fluorinated α-Al2O3(0001), with 5.1 terminal F and 5.1 bridging F per nm², recoil ejection of AlF from the surface, kick along the outward normal to the group AlF as a whole with ligands that it shared with its neighbours, which has 5 Al-O and 2 F-Al bonds to the surface and whose Al lies 3.24 Å below the highest atom, 1.37 nm² cell at 0 K, one trajectory after a recoil of 33.07 eV, the departing fragment being the kicked atoms with any ligands that hung on them, less any that have broken away
functional: r2SCAN molecular dynamics
force pulling the departing fragment back (at 37.67 fs): 5.92 eV/Å
force pulling the departing fragment back (at 44.59 fs): 6.23 eV/Å
force pulling the departing fragment back (at 53.11 fs): 5.66 eV/Å
force pulling the departing fragment back (at 64.49 fs): 4.59 eV/Å
force pulling the departing fragment back (at 78.71 fs): 2.88 eV/Å
force pulling the departing fragment back (at 97.52 fs): 1.65 eV/Å

reconstructed bare m-HfO2 (001), with O swapped for 2 Br at 0.9 nm⁻², recoil ejection of HfBr from the surface, outward-normal kick to the whole HfBr group incl. shared ligands, 5 Hf-O and 2 Br-Hf bonds to the surface, Hf 1.92 Å below the highest atom, 1.06 nm² cell, 0 K, one trajectory, 20.49 eV recoil, departing fragment = kicked atoms plus ligands that stayed on them, minus any that broke away
functional: r2SCAN molecular dynamics
force pulling the departing fragment back (at 14.5 fs): 4.87 eV/Å
force pulling the departing fragment back (at 28.95 fs): 4.15 eV/Å
force pulling the departing fragment back (at 41.56 fs): 3.38 eV/Å
force pulling the departing fragment back (at 57.33 fs): 3.21 eV/Å
force pulling the departing fragment back (at 76.38 fs): 6.58 eV/Å
force pulling the departing fragment back (at 94.59 fs): 3.37 eV/Å